Mg4GeSiO8 in P3m1, on the lattice of Mg4SnSiO8 by RS-DDH → calculated band gap 7.16 eV